First-principles data

Calculations on a defect pair of a substitutional F impurity at the O site and a substitutional Nb impurity at the Hf site in monoclinic hafnium oxide in P2_1/c (in its lowest form at each charge) with DFT-HSE06 (remark: the pair may not be bound; its two charges lie on unlike sites or axes; not checked against measurements) yield a (2+/+) level relative to the valence band maximum of 3.38 eV, a pressure coefficient of the (+2/+1) charge transition level with respect to the valence band edge of 9 meV/GPa and a linear pressure coefficient of E_CBM − ε(+2/+1) of -8 meV/GPa.
With DFT-r2SCAN, we obtain for Cd on Ga's site next to Mn on Ga's site in wurtzite GaN in P63mc (in its lowest form at each charge) (remark: not checked against measurements) a (0/−) level relative to the valence band maximum of 1.25 eV, a pressure coefficient of the (0/-1) charge transition level with respect to the valence band edge of 12 meV/GPa and a linear pressure coefficient of E_CBM − ε(0/-1) of 24 meV/GPa.
With r2SCAN with HSE06 band edges, we obtain for a substitutional Al impurity at the La site in bixbyite lanthanum oxide (on the 24d site with 6 O neighbours at a mean 2.45 Å) (remark: the carriers may be the host's own; r2SCAN misplaces the host's 4f levels; the host's gap may be too narrow; the carriers probably lie mostly on the host's atoms) a (0/−) level relative to the valence band maximum of 4.54 eV and a (0/−) level's depth below the conduction band minimum of 0.38 eV.
With HSEsol, we obtain for F on O's site next to Li on Be's site in wurtzite BeO in P63mc (in its lowest form at each charge) (remark: not checked against measurements) a (+/0) level relative to the valence band maximum of 0.15 eV, a pressure coefficient of the (+1/0) charge transition level with respect to the valence band edge of -8 meV/GPa and a linear pressure coefficient of E_CBM − ε(+1/0) of 57 meV/GPa.
Calculations on a substitutional Au impurity at the Si site in alpha-quartz silica (in its lowest form at each charge) with DD-r2SCAN (remark: not checked against measurements) yield a (0/−) level relative to the valence band maximum of 3.59 eV.
Calculations on a defect pair of a substitutional As dopant and a substitutional Bi dopant in diamond-cubic germanium (net spin 1 μB at charge +1 and 0 μB at charge 0) with HISS (remark: one charge is never the lowest (negative U); it has rearranged away from the named sites; this method missed its lab check) yield a (+/0) level relative to the valence band maximum of 0.41 eV and a (+/0) level's depth below the conduction band minimum of 0.66 eV.
With G₀W₀@r2SCAN + r2SCAN relaxation energies, we obtain for As on Zn's site in MgZn3Se4 in P-43m (an ordered alloy) (remark: the host's gap may be too narrow; not converged with the cell's size; not checked against measurements) a (+/0) level relative to the valence band maximum of 2.09 eV and a (0/−) level relative to the valence band maximum of 2.49 eV.
Calculations on the adjacent Nb_W–C_S complex in free-standing monolayer 2H-WS2 with r2SCAN+rVV10 with spin–orbit coupling (remark: such values missed their lab check) yield a (+/0) level relative to the valence band maximum of -0.36 eV, a (+/0) level's depth below the conduction band minimum of 2.07 eV, a position of the +1/0 defect transition level relative to E_vac of -6.08 eV, a (0/−) level relative to the valence band maximum of 0.50 eV, a (0/−) level's depth below the conduction band minimum of 1.21 eV and a position of the 0/-1 defect transition level relative to E_vac of -5.22 eV.
Calculations on a defect pair of a substitutional N impurity at the O site and an O vacancy defect in bixbyite scandium oxide (in its lowest form at each charge) with DFT-HSE06 (remark: not checked against measurements) yield a (0/−) level relative to the valence band maximum of 4.56 eV, a pressure coefficient of the (0/-1) charge transition level with respect to the valence band edge of 3 meV/GPa and a linear pressure coefficient of E_CBM − ε(0/-1) of 5 meV/GPa.
With DFT-HSE06, we obtain for a substitutional Zn dopant in diamond cubic silicon in Fd-3m a (−/2−) level relative to the valence band maximum of 0.80 eV and a (−/2−) level's depth below the conduction band minimum of 0.34 eV. In experiments on Si (Fd-3m), the defect level above the valence band is 0.55 eV (for Zn, acceptor (-/2-)) and the defect level below the conduction band is 0.55 eV (for Zn, double acceptor, -/2-).
Calculations on a substitutional Nb impurity at the Al site in zinc-blende aluminum phosphide with G₀W₀@r2SCAN + r2SCAN relaxation energies (remark: less sure for a partly filled d or f shell; not converged with the cell's size; not checked against measurements) yield a (2+/+) level relative to the valence band maximum of 0.67 eV.
With DFT-HSE06, we obtain for K on Si's site in β-Si3N4 in P63/m (remark: the host's gap may be too narrow) a (+/0) level relative to the valence band maximum of 0.67 eV, a (+/0) level's depth below the conduction band minimum of 5.10 eV, a (0/−) level relative to the valence band maximum of 1.22 eV, a (0/−) level's depth below the conduction band minimum of 4.55 eV, a (−/2−) level relative to the valence band maximum of 1.67 eV and a (−/2−) level's depth below the conduction band minimum of 4.09 eV.
With r2SCAN+rVV10 with HSE06 band edges, we obtain for a substitutional Cr impurity at the Ga site in tetragonal gallium aluminum antimonide (GaAlSb2) in P-4m2 (an ordered alloy) (remark: spin-orbit coupling matters here, and is left out; less sure for a partly filled d or f shell; this method missed its lab check) a (0/−) level relative to the valence band maximum of 0.59 eV and a (0/−) level's depth below the conduction band minimum of 0.50 eV.
Calculations on Nb interstitial in hydrogenated amorphous silicon carbonitride (a-SiCN:H, 39 at.% H) (mean over cells' lowest sites) with DFT-r2SCAN (remark: not checked against measurements; the glass is a bond-switching model; inside a band) yield a (3+/2+) level relative to the valence band maximum of -0.60 eV.
Calculations on a substitutional Br impurity at the O site in rhombohedral perovskite lanthanum aluminate with r2SCAN with HSE06 band edges + a hydrogenic model with r2SCAN's band mass (remark: r2SCAN misplaces the host's 4f levels; the host's gap may be too narrow; this method missed its lab check) yield a (+/0) level relative to the valence band maximum of 5.30 eV and a (+/0) level's depth below the conduction band minimum of 0.01 eV.
Calculations on interstitial Ta in Ga3AlP4 in P-43m (an ordered alloy) with r2SCAN with HSE06 band edges (remark: a lower state may be missing; spin-orbit coupling matters here, and is left out; less sure for a partly filled d or f shell) yield a (2+/+) level relative to the valence band maximum of 0.99 eV, a (2+/+) level's depth below the conduction band minimum of 1.29 eV, a (+/0) level relative to the valence band maximum of 1.46 eV, a (+/0) level's depth below the conduction band minimum of 0.83 eV, a (0/−) level relative to the valence band maximum of 1.99 eV and a (0/−) level's depth below the conduction band minimum of 0.30 eV.